Crystal  System  Theory  Remark  Result
amorphous In-Ga oxide (In:Ga = 2:1)  In atom (bonded to 6 O at 2.12 to 2.57 Å), defect-free, quenched sample 4  r2SCAN  such values missed their lab check, which had only other elements; a learned potential made the glass  C_Q (e²qQ/h) of ¹¹⁵In 188 MHz; EFG asymmetry parameter η 0.79
a-In-Zn-O (cation ratio In:Zn = 5:1)  In atom (bonded to 5 O; to 6 O without the defect; 3.69 Å from the defect) at interstitial H (charge -1; as H on metal; nearest metals In at 1.7 Å, In at 1.8 Å, In at 2.7 Å, Zn at 3.4 Å and Zn at 3.6 Å)  r2SCAN  such values missed their lab check, which had only other elements; a learned potential made the glass; usually not the lowest form at this charge  C_Q (e²qQ/h) of ¹¹⁵In 304 MHz; EFG asymmetry parameter η 0.33
amorphous In2O3  In atom (bonded to 6 O; 2.81 Å from the defect) at interstitial H (charge -1; as a hydroxyl; nearest metals In at 2.5 Å, In at 2.6 Å, In at 2.7 Å, In at 2.8 Å and In at 2.9 Å)  HSE06 on r2SCAN geometries  such values missed their lab check, which had only other elements; a learned potential made the glass; it may ionize in a larger cell; metals trap two of the electrons, and in HSE06 such forms are almost never as stable as charge +1; includes a lasting rearrangement of the glass  C_Q (e²qQ/h) of ¹¹⁵In -163 MHz
a-In-Zn-O (cation ratio In:Zn = 2:1)  In atom (bonded to 5 O at 2.12 to 2.23 Å), defect-free, quenched sample 6  r2SCAN  such values missed their lab check, which had only other elements; a learned potential made the glass  C_Q (e²qQ/h) of ¹¹⁵In 119 MHz; EFG asymmetry parameter η 0.17